DFT results

At the HSE06 on r2SCAN+rVV10 geometries level, a free-standing (110) film of 8 cation layers cut from tetragonal (P42/nmc) ZrO2 (indexed on a 3.6 × 3.6 × 5.2 Å cell, with 2 × (O replaced by 2 F) on each face per 26 Å² cell) (remark: not checked against measurements; it may have no barrier to the lower form; only metastable) shows a surface energy (mean of both faces, relative to the crystal and free HF and H2O at 0 K) of -1.38 J/m2, a relative energy (references: monoclinic P21/c bulk, free HF and free H2O, 0 K) of -189.0 meV per cation, an oxygen-to-fluorine substitution energy of the bare film per O replaced by 2 F (reactant HF, byproduct H2O, negative if favorable) of -2.534 eV, a magnitude of the vacuum potential step across the slab of 0.01 eV and an ionization energy shift with respect to the bare film (referenced to the bulk band edge, average of both faces) of 0.09 eV. At the HSE06 on r2SCAN+rVV10 geometries level, a free-standing (010) slab of polar orthorhombic (Pca21) HfO2 with 3 cation layers (polar axis c, bare) (remark: not checked against measurements; it may have no barrier to the lower form; only metastable) shows a surface energy (mean of both faces) of 2.26 J/m2, an energy above the bulk monoclinic (P21/c) polymorph of 1311.5 meV per cation and a magnitude of the vacuum potential step across the slab of 0.20 eV. According to r2SCAN+rVV10, a free-standing (100) film of 6 cation layers cut from polar orthorhombic (Pca21) Hf0.5Zr0.5O2 (polar axis c, Hf and Zr in alternate planes, with 3 H2O taken up on each face per 26 Å² cell) (remark: this method missed its lab check) has a surface energy (mean of both faces, relative to the crystal and free H2O at 0 K) of -0.53 J/m2 and a ΔE_ads per H2O vs. the bare slab (exothermic if negative) of -1.277 eV.